We ran PBE on trigonal BaZnSe2 (space group No. 156) (at 1.5 GPa) and found that its unit-cell parameter a is 4.378 Å, its c-axis lattice parameter is 7.920 Å, its calculated density is 4.556 g/cm3, its average nearest-neighbor distance is 2.622 Å, its minimum distance from Ba to its nearest neighbors is 2.993 Å and its first-shell Ba bond distance (max.) is 3.187 Å. We ran r²SCAN on In3Cu5O4 (space group Cm) (at 1.5 GPa) and found that its unit-cell parameter a is 5.888 Å, its cell length b is 6.156 Å, its c-axis lattice parameter is 10.27 Å, its calculated density is 6.477 g/cm3, its average nearest-neighbor distance is 1.917 Å and its minimum distance from Cu to its nearest neighbors is 1.784 Å. We ran PBEsol on rhombohedral Y2ScInN4 (space group No. 160) (+2.4% biaxial strain in the (11-20) plane) and found that its unit-cell parameter a is 3.402 Å, its c-axis lattice parameter is 33.01 Å, its calculated density is 6.041 g/cm3, its average nearest-neighbor distance is 2.347 Å, its minimum distance from N to its nearest neighbors is 2.283 Å and its first-shell N bond distance (max.) is 2.469 Å. We ran PBE on orthorhombic CoNiGe2 (space group No. 26) and found that its unit-cell parameter a is 3.424 Å, its cell length b is 5.943 Å, its c-axis lattice parameter is 5.306 Å, its calculated density is 8.087 g/cm3, its average nearest-neighbor distance is 2.344 Å and its minimum distance from Co to its nearest neighbors is 2.339 Å.